MS0 run on monoclinic AuFeSb4 in P21/c, (010)-oriented surface, slab thickness = 12.8 Å (remark: doubtful: it includes the strain energy of another functional's geometry) finished: E_surf = 0.63 J m⁻²
DFT-HSE06 run on hexagonal Al2MgB6 in P6/mmm, (10-10)-oriented surface, slab thickness = 13.6 Å (remark: doubtful: it includes the strain energy of another functional's geometry) finished: E_surf = 2.97 J m⁻²
DFT-PBEsol run on trigonal In3Rh2 in P-3m1, (0001)-oriented surface, slab thickness = 16.4 Å finished: E_surf = 1.05 J m⁻²
DFT-PBEsol run on Sc3Ru2PdIn3 in P-62m, (10-10) surface, 6.6 Å film finished: E_surf = 1.56 J m⁻²
WC run on hexagonal Ga3Ba in P63/mmc, (10-11)-oriented surface, slab thickness = 14.5 Å (remark: doubtful: it includes the strain energy of another functional's geometry) finished: E_surf = 0.65 J m⁻²
DFT-HSE06 run on orthorhombic Fr2Se3 in Cmc21, (110)-oriented surface, slab thickness = 19.5 Å finished: E_surf = 0.10 J m⁻²
DFT-PBEsol run on monoclinic Ga2MnO4 in C2/m, (010)-oriented surface, slab thickness = 4.5 Å (remark: not the ground state) finished: E_surf = 1.30 J m⁻²
r2SCAN+D3(BJ)-ATM run on monoclinic CdCu2SiS3Se in Cm, (010)-oriented surface, slab thickness = 7.7 Å finished: E_surf = 0.72 J m⁻²